Compound & Space group & Theory & Remark & Formation energy per atom [eV/atom] & lab value \\
\hline
B2In2PAs3 & Cm & GGA-PBEsol & - & 0.22 & - \\
Lu3Pd6AgAu2 & C2/m & r²SCAN & - & -0.87 & - \\
BiSbSeTe2 & C2/m & HSE06+D3(BJ) & - & -0.26 & - \\
TiSnTe$_4$ & P3m1 & rVV10 & - & -0.32 & - \\
InGaTe & P3m1 & r²SCAN+SOC & - & -0.18 & - \\
ZnN & F$\bar{4}$3m & HSE & - & 0.90 & - \\
Al$_7$P$_3$As$_4$ & R3m & GGA-PBEsol & - & -0.49 & - \\
WMo$_2$S$_2$Se$_4$ & Cm & rVV10 & - & -0.68 & - \\
Ni9Fe2Sn & Immm & PET-OMat-S (machine-learned potential) & - & -0.08 & - \\
Nb$_2$AlN & P6$_3$/mmc & HSE & doubtful: it includes the strain energy of another functional's geometry & -0.82 & - \\
PdTl$_2$Br$_6$ & Fm$\bar{3}$m & r²SCAN & - & -0.79 & - \\
LaCuAl & Imm2 & LAK & doubtful: it includes the strain energy of another functional's geometry & -0.38 & - \\
ZrCu2Ge & Fm-3m & r²SCAN & - & -0.12 & - \\
CSiGe2 & Pmm2 & GAM & - & 0.54 & - \\
SrNa$_6$F$_8$ & R$\bar{3}$ & PET-MAD-S 1.6 (machine-learned potential) & - & -3.13 & - \\
CoAl$_2$ & Fm$\bar{3}$m & RPA@r²SCAN & - & -0.21 & - \\
TiRhP & P-62m & r²SCAN & - & -1.20 & - \\
Fr$_2$TlScCl$_6$ & Fm$\bar{3}$m & GGA-PBEsol & - & -1.91 & - \\
Sr$_3$CaH$_8$ & I4/mmm & LDA & - & -0.76 & - \\
IrCu$_3$ & P6$_3$/mmc & r²SCAN & - & 0.15 & - \\
ScTiFe4 & F-43m & r²SCAN+rVV10 & doubtful & -0.22 & - \\
Ca3V2O8 & C2/m & LDA & - & -3.19 & Ca3V2O8 (R3c): formation enthalpy -3782.5 kJ/mol (298 K) \\
Sc$_9$HfZr$_2$ & Immm & HSE & - & 0.08 & - \\
Mg$_2$Cd$_2$STe$_3$ & Pmm2 & r²SCAN-L & - & -0.85 & - \\
Au$_2$CdGeSe$_2$Te$_2$ & C2 & r²SCAN & doubtful: it includes the strain energy of another functional's geometry & -0.19 & - \\
Ga$_2$Al$_2$P$_3$Sb & P3m1 & LDA & - & -0.39 & - \\
InAl5As4P2 & P3m1 & HSE & doubtful: it includes the strain energy of another functional's geometry & -0.59 & - \\
K$_2$SnSTe$_2$ & P3m1 & SG4 & - & -0.53 & - \\
TaNi2Si3 & P-4m2 & r²SCAN & - & -0.33 & - \\
HfSnTe₄ & C2/m & SevenNet-l3i5 (machine-learned potential) & doubtful: it includes the strain energy of another functional's geometry & -0.47 & - \\
AuCuInGaTe2Se2 & P1 & optB88-vdW & - & -0.27 & - \\
ZrRuRh$_2$B & P4/mmm & MACE-MPA-0 (machine-learned potential) & - & -0.65 & - \\